Computed values

1. Zn3SeTe2(10-10) surface [P6_3mc, No. 186], 7.2 Å slab: HSE calculated band gap 2.4 eV
2. SrPd2In [P6_3/mmc, No. 194]: GAM calculated band gap 0.0 eV
3. Ta2RuNiSi2(11-20) surface [R3m, No. 160], 6.1 Å slab: HISS calculated band gap 0.0 eV
4. Au2Cu2SnBi(100) surface [I4mm, No. 107], 4.2 Å slab: HSE calculated band gap 0.0 eV
5. ScMo2Al4(101) surface [I4/mmm, No. 139], 16.5 Å slab: HSE calculated band gap 0.0 eV
6. Ag2ZnSiS4 [C2, No. 5]: GGA-PBEsol calculated band gap 1.6 eV; vs measured: Ag2ZnSiS4 (monoclinic, Pc): band gap 3.28 eV (direct)
7. IrGaGe2 [Cmcm], (001) surface, 11.7 Å film: HSE calculated band gap 0.0 eV
8. LaRhSn3 [I4mm, No. 107]: HSE calculated band gap 0.0 eV